## monoclinic Mg2Sr2BaAs4 (space group C2/m, No. 12)
HSE06 results
remark: doubtful: it includes the strain energy of another functional's geometry
enthalpy of mixing ΔH_mix from the C2/m end members Ba3Mg2As4 and Sr3Mg2As4: 20.90 meV/atom